First-principles data

formula & symmetry & case & theory & remark & result & measured \\
\hline
Al3 Cu3 Ru4 & #12 & - & DFT-LDA & doubtful: it includes the strain energy of another functional's geometry & formation energy -0.1 eV/atom & - \\
In1 Se1 & #58 & - & GGA-PBEsol & - & volume 26 Å³/atom & - \\
Ir1 O4 Ti1 & #65 & neutral vacant Ir site, 24 atoms per supercell & GGA-PBEsol & - & density of states within about 0.4 eV of the Fermi level 0.514 states/eV per atom & - \\
Li4 O4 Si1 & #63 & - & DFT-LDA & - & formation energy -2.7 eV/atom & Li4 O4 Si1 (P21/m): formation enthalpy -543.2 kcal/mol (single crystal, 298 K) \\
SnSi5C6 & P31m & (10-10) surface, 14.3 Å film & PBE+D3(BJ) & - & theoretical smallest direct gap 2.087 eV & - \\
Co6 Mo1 Ta1 & #187 & - & GGA-PBEsol & - & density of states within about 0.4 eV of the Fermi level 0.951 states/eV per atom & - \\
Ag2 Li1 Na1 O2 & #15 & - & GGA-PBE & - & lattice constant a 11.24 Å; lattice constant b 6.015 Å; lattice constant c 5.833 Å & - \\
Fe1 Ni2 & #139 & - & PET-OMat-S (machine-learned potential) & without LO-TO splitting & highest zone-center phonon frequency 281 cm-1 & - \\
Ni1 Pd1 Si2 & #4 & - & GGA-PBE & - & density of states within about 0.2 eV of the Fermi level 0.309 states/eV per atom & - \\
Se2 Sn1 Te2 Ti1 & #6 & - & r2SCAN+D3(BJ) & - & mean spacing of the layers 6.404 Å & - \\
C3 Hf2 N1 Zr2 & #160 & neutral C-on-N antisite defect, 32-atom cell, chemical potentials of the pure elements & MACE-MPA-0 (machine-learned potential) & - & formation energy 1.8 eV & - \\
CdO & Fm-3m & (001) surface, 11.8 Å film & BLYP & doubtful: it includes the strain energy of another functional's geometry & surface energy 0.3 J/m2 & CdO (Fm-3m): mean surface energy 0.5 J/m² (rough surface enthalpy from heat of dissolution of powder, heat of solution calorimetry) \\
ordered Sn$_{0.5}$Ge$_{0.5}$Se$_2$ & - & 2D sheet & r²SCAN & - & ionization energy 6.1 eV & - \\
CrB-type ScSi & - & (001) face, d$_{slab}$ = 5.5 Å & PET-OMAD-S (machine-learned potential) & - & surface energy 1.6 J/m2 & - \\
Ti & #225 & (001) face, d$_{slab}$ = 6.1 Å & GGA-PBEsol & - & density of states within about 0.2 eV of the Fermi level 2.249 states/eV per atom & - \\
GaAl2AsSb2 & Imm2 & - & PET-MAD-S 1.6 (machine-learned potential) & - & shear modulus (Hill average) 31.39 GPa; Young's modulus (Hill average) 79.11 GPa; Poisson's ratio (Hill average) 0.260; Vickers hardness (empirical estimate) 4.740 GPa; longitudinal speed of sound in a polycrystal 4.630 km/s; transverse speed of sound in a polycrystal 2.636 km/s & - \\
ordered Sb$_2$Se$_{0.5}$Te$_{2.5}$ & - & neutral Se-on-Te antisite defect (site 2 of 3) in a sheet, 20 atoms per supercell & r²SCAN & doubtful & electron affinity 4.5 eV & - \\
Si4 Ta1 Ti1 & #22 & (110) face, d$_{slab}$ = 6.2 Å & GGA-PBEsol & - & work function 4.3 eV & - \\
beta-WSi$_2$ & - & (0001) face, d$_{slab}$ = 6.6 Å & GGA-PBEsol & - & work function 4.4 eV & WSi2 (I4/mmm): work function 4.62 eV \\
Cr1 Si1 Te3 & #148 & 2D sheet, 2-layer slab & WC & - & largest spin moment on one atom 2.852 μB & - \\
Au1 K1 S1 & #63 & (100) face, d$_{slab}$ = 15.7 Å & r²SCAN & - & mean distance to the nearest neighbour 2.609 Å; distance between the film's outermost nuclei 12.74 Å; shortest distance between two atoms 2.318 Å & - \\
In2AlN2As & Pm & Se substituting for N (site 1 of 4), 12.5% Se & GGA-PBEsol & - & lattice constant a 6.368 Å; lattice constant b 3.731 Å; lattice constant c 9.196 Å; mean distance from the doped site to its 4 nearest neighbours 2.547 Å; change in volume per atom 7.526 % & - \\
Al1 Ga1 O3 & #155 & substitutional N on the O site (site 1 of 2), 1-in-24 replacement & SevenNet-l3i5 (machine-learned potential) & - & substitution energy 5.0 eV & - \\
face-centered cubic Ir & - & neutral H interstitial, 27-atom cell, chemical potentials of the pure elements & MACE-MPA-0 (machine-learned potential) & - & formation energy 0.8 eV & - \\